Simulation summary

Sc₃Zr, (0001) film, thickness of about 8 Å, with substitution of the outermost Sc by Lu; HSE12s; electronic DOS in a window of about ±0.2 eV centered on the Fermi energy: 1.171 states/eV per atom
CuZnBi (space group F4̄3m, #216), (110) facet, d_slab = 10.9 Å; LDA; electronic DOS in a window of about ±0.2 eV centered on the Fermi energy: 0.395 states/eV per atom
Mg₆Ir₂Ag (space group P3̄m1, #164), (112̄0) facet, d_slab = 4.5 Å; r²SCAN; electronic DOS in a window of about ±0.2 eV centered on the Fermi energy: 0.335 states/eV per atom
In₃GaTe₄ (space group R3̄m, #166); HSE06; electronic DOS in a window of about ±0.2 eV centered on the Fermi energy: 0.341 states/eV per atom
Zr₂InN (space group R3̄m, #166), (112̄0) facet, d_slab = 8.1 Å; HSE06; electronic DOS in a window of about ±0.2 eV centered on the Fermi energy: 0.464 states/eV per atom
YZrN2 (space group R-3m), (11-20) surface, 13.2 Å film; r2SCAN+SOC; electronic DOS in a window of about ±0.2 eV centered on the Fermi energy: 0.340 states/eV per atom
Mg₅Pt₆In (space group Immm, #71), (001) facet, d_slab = 18.8 Å; r2SCAN+rVV10; electronic DOS in a window of about ±0.2 eV centered on the Fermi energy: 0.305 states/eV per atom
RuZn₄ (space group I4/m, #87), (110) facet, d_slab = 13.2 Å; r²SCAN; electronic DOS in a window of about ±0.2 eV centered on the Fermi energy: 0.310 states/eV per atom